DFT results

free-standing (100) slab of tetragonal (P42/nmc) ZrO₂ with 12 cation layers, indices based on a 3.6 × 3.6 × 5.2 Å unit cell, bare surfaces by r2SCAN+rVV10 (remark: not checked against measurements) -> distance between cation planes 1 and 2, counting inward from the surface (average of top and bottom faces) 1.196 Å, distance between cation planes 2 and 3, counting inward from the surface (average of top and bottom faces) 2.404 Å, distance between cation planes 3 and 4, counting inward from the surface (average of top and bottom faces) 1.445 Å, distance between cation planes 4 and 5, counting inward from the surface (average of top and bottom faces) 2.107 Å, distance between cation planes 5 and 6, counting inward from the surface (average of top and bottom faces) 1.584 Å, distance between cation planes 6 and 7, counting inward from the surface (average of top and bottom faces) 2.012 Å
M-phase (P21/c) HfO₂ (011) film with 8 layers of metal ions and vacuum on both sides, each surface carrying 3 added HF per 37 Å² by r2SCAN+rVV10 (remark: not checked against measurements) -> distance between cation planes 1 and 2, counting inward from the surface (average of top and bottom faces) 1.588 Å, distance between cation planes 2 and 3, counting inward from the surface (average of top and bottom faces) 2.108 Å, distance between cation planes 3 and 4, counting inward from the surface (average of top and bottom faces) 1.564 Å, distance between cation planes 4 and 5, counting inward from the surface (average of top and bottom faces) 2.124 Å
unsupported (001) nanosheet comprising 6 cationic layers of orthorhombic Pbcn-Hf₀.₅Zr₀.₅O₂, indices based on a 5.0 × 5.7 × 5.2 Å unit cell, layered Hf/Zr ordering, 1 adsorbed H₂O per face, 28 Å² surface cell by r2SCAN+rVV10 (remark: not checked against measurements) -> distance between cation planes 1 and 2, counting inward from the surface (average of top and bottom faces) 2.630 Å, distance between cation planes 2 and 3, counting inward from the surface (average of top and bottom faces) 2.604 Å, distance between cation planes 3 and 4, counting inward from the surface (average of top and bottom faces) 2.606 Å